Calculated properties

When a W–vacancy defect pair (W_Hf–V_Hf) in monoclinic hafnium(IV) oxide (charge -3, spin 1/2, about C1 symmetry, nucleus: Hf with 7 O at 2.04 to 2.23 Å, 3.44 Å from the atom with the most spin) is calculated with DD-PBE0 on HSE06 geometries (remark: hardly checked against measurements for such a metal; the isotropic part lacks core polarization), the ¹⁷⁷Hf isotropic hyperfine parameter a_iso is 13.8 MHz and the ¹⁷⁷Hf dipolar HFC A_dip (A∥ = A_iso + 2A_dip) is 0.42 MHz.